DFT results

- InVO₄ in Cmcm, orthorhombic, gallium incorporated on the vanadium sublattice, on 1 of 6 sublattice sites: r2SCAN+D3(BJ)-ATM total spin magnetic moment of the cell 2 Bohr magnetons, largest local spin magnetic moment μ_spin 0.801 Bohr magnetons